{"compound": "Na3LaZnS4", "space_group": "R3m", "method": "r2SCAN+rVV10", "calculated band-gap energy [eV]": 2.15}
{"compound": "TaVGeC", "space_group": "P-3m1", "method": "r2SCAN", "average volume per atom [Å³/atom]": 13.0}
{"compound": "beta-SeO2", "space_group": "Pmc21", "system": "temperature: 300", "method": "Boltzmann equation in PET-MAD, on a structure that the potential relaxed and DFT didn't", "coherence (tunnelling) conductivity normalised to total κL at 300 K (BTE, MLIP force constants) [%]": 14, "relative weight of the four-phonon channel in the scattering of phonons that carry heat, from MLIP-based Boltzmann transport at 300 K [%]": 18, "phonon MFP at 50% of cumulative κL at 300 K from the Boltzmann transport equation with an MLIP [nm]": 2.6}
{"compound": "GdLuO2Te", "space_group": "Cmce", "method": "r2SCAN", "ρ [g/cm3]": 8.61, "E_hull (compound itself excluded from the hull) [meV per atom]": 3, "cohesive energy (E_coh) [eV/atom]": 6.43}
{"compound": "orthorhombic lithium molybdate", "space_group": "Pmn2_1", "system": "without spin polarization", "method": "r2SCAN", "B0 [GPa]": 32}
{"compound": "orthorhombic NbOsSi (niobium osmium silicide)", "space_group": "Ima2", "method": "PBE", "average volume per atom [Å³/atom]": 15.0}
{"compound": "Ba2Ni3C6", "space_group": "P-3m1", "method": "r2SCAN+rVV10", "remark": "the magnetic order is undecided", "net spin moment [μ_B/atom]": 0.06}
{"compound": "SrThAs2", "space_group": "R-3m", "method": "r2SCAN+rVV10", "ρ [g/cm3]": 6.65, "E_hull (compound itself excluded from the hull) [meV per atom]": -88, "cohesive energy (E_coh) [eV/atom]": 5.22}
{"compound": "rhombohedral BePtTe3 (beryllium platinum telluride)", "space_group": "R-3", "method": "r2SCAN+rVV10", "net spin moment [μ_B/atom]": 0.00}
{"compound": "orthorhombic KTiF5 (potassium titanium fluoride)", "space_group": "Imma", "method": "r2SCAN", "ρ [g/cm3]": 2.79, "cohesive energy (E_coh) [eV/atom]": 4.99}
{"compound": "triclinic (H3O)Br·H2O", "space_group": "P1", "method": "HSE06", "calculated band-gap energy [eV]": 5.27}
{"compound": "Mn3Fe2Se6", "space_group": "C2", "method": "HSE06", "calculated band-gap energy [eV]": 1.65}
{"compound": "NaBeAs", "space_group": "P-6m2", "method": "HSE06", "calculated Eg^dir [eV]": 2.05}
{"compound": "orthorhombic VMo2C2 (vanadium molybdenum carbide)", "space_group": "Pbcn", "method": "a learned potential, on a structure that the potential relaxed and DFT didn't", "volume after relaxation with a machine-learning interatomic potential instead of DFT [Å³/atom]": 10.99, "MLFF formation energy E_form of the MLFF-optimised structure without DFT re-optimisation [eV/atom]": -0.277, "MLP-predicted formation energy with respect to competing phases for a structure relaxed by the MLP only, without DFT [meV per atom]": 29}
{"compound": "rhombohedral Gd3AgO5 (gadolinium silver oxide)", "space_group": "R3m", "method": "r2SCAN+rVV10", "ρ [g/cm3]": 7.76, "E_hull (compound itself excluded from the hull) [meV per atom]": 74, "cohesive energy (E_coh) [eV/atom]": 6.47}
{"compound": "triclinic Pd2I2BrCl", "space_group": "P1", "method": "r2SCAN+rVV10", "ρ [g/cm3]": 5.78, "E_hull (compound itself excluded from the hull) [meV per atom]": 32, "cohesive energy (E_coh) [eV/atom]": 2.82}